Computed values

compound	symmetry	system	method	maximum distance from H to its first-shell neighbors [Å]	strain component in the direction normal to (001) [%]
LaHO2	P21/m	-3% biaxial strain in the (001) plane	r2SCAN meta-GGA	0.966	2.500